Calculated properties

formula; symmetry; case; functional; remark; result
zinc blende Ge₀.₅Si₀.₅; -; point defect S_Ge; DD-RSH-CAM; further charges may be stable; "ZPL energy for hole capture by the 0 charge state 0.64 eV; reorganization energy for hole capture by the q = 0 defect 0.08 eV; emission peak energy for radiative hole capture in charge state 0 0.56 eV; luminescence band width at 300 K for capture of a hole by the defect with charge 0 0.15 eV"
TiN(001)–LiCl(001) interface; -; -; r²SCAN+rVV10; -; film–substrate separation 2.90 angstrom
CoIr₃; #47; -; r²SCAN + SOC; -; Co orbital magnetic moment (spin quantization axis along c) 0.076 μ_B
Y₃Cu₃Sb₄; #220; point defect Y_Cu; HSE06; further charges may be stable; "(2+/+) double donor level above the valence band 0.45 eV; (2+/+) double donor level below the conduction band 0.18 eV"
β′-TaRu(101) deposited on cubic PbTe(100); -; -; r²SCAN+rVV10 with HSE06 band edges; this method failed a lab check: a barrier's change between two metals on one substrate; "n-type barrier height -0.10 eV; p-type barrier height 0.30 eV"
Ca6SnO8; Fm-3m; interstitial O; r²SCAN with HSE06 band edges; -; (2+/+) double donor level above the valence band 0.54 eV
Ba₃Ir₄Ge₁₆; #139; -; r2SCAN; -; b* value 0.00
MgNiIr₄Ga₂; #123; -; r²SCAN + SOC; -; "Ni orbital magnetic moment (spin quantization axis along c) 0.065 μ_B; Ir orbital magnetic moment (spin quantization axis along c) 0.038 μ_B; orbital moment of Ni for a-axis magnetisation 0.065 μ_B; orbital moment of Ir for a-axis magnetisation 0.032 μ_B"
Ba₂Pd₃PtSb₄; #115; -; r2SCAN; -; "main component V_zz of the EFG tensor at Pt 1.84 ×10²¹ V/m²; η_Q(Pt) 0.00"
SrPt₂In₅; #71; -; r2SCAN; -; "main component V_zz of the EFG tensor at Pt 5.76 ×10²¹ V/m²; η_Q(Pt) 0.09"
C₄H₁₀CuIN₂; #12; holes; HSE06 + SOC; -; "Seebeck coefficient at 600 K and a carrier concentration of 1e+18 cm⁻³ 717 μV K⁻¹; Seebeck coefficient at 600 K and a carrier concentration of 1e+19 cm⁻³ 518 μV K⁻¹; Seebeck coefficient at 600 K and a carrier concentration of 1e+20 cm⁻³ 320 μV K⁻¹; Seebeck coefficient at 600 K and a carrier concentration of 1e+21 cm⁻³ 118 μV K⁻¹"
Sn(100) on LiGaO2(100) (β-NaFeO2 structure); -; -; r²SCAN+rVV10 with HSE06 band edges; -; n-type barrier height 1.44 eV
antimony-selenium glass (28 at.% Sb and 72 at.% Se); -; -; r²SCAN+rVV10; -; "mean coordination number (MCN) 2.330; per-atom formation energy -0.102 eV atom⁻¹"
NH₃ (azane); #198; -; r²SCAN+rVV10 and r²SCAN; -; polaron effective mass m_p* (holes) 18 m0
pyrite-type ruthenium diselenide; -; holes; HSE06 + SOC; -; "Seebeck coefficient at 600 K and a carrier concentration of 1e+18 cm⁻³ 882 μV K⁻¹; Seebeck coefficient at 600 K and a carrier concentration of 1e+19 cm⁻³ 684 μV K⁻¹; Seebeck coefficient at 600 K and a carrier concentration of 1e+20 cm⁻³ 486 μV K⁻¹; Seebeck coefficient at 600 K and a carrier concentration of 1e+21 cm⁻³ 290 μV K⁻¹"
La₂Co₃Ru; #8; -; r²SCAN + SOC; -; "magnetic anisotropy energy density 0.27 MJ/m³; MCA energy 0.060 meV per magnetic atom"